First-principles data

[GGA-PBEsol] Li₄I₃Br (space group Pm3̄m) (remark: doubtful: the cell and its end members may not have kept one structure): E_mix (ref. LiBr and LiI, both Fm3̄m) = 18.33 meV per atom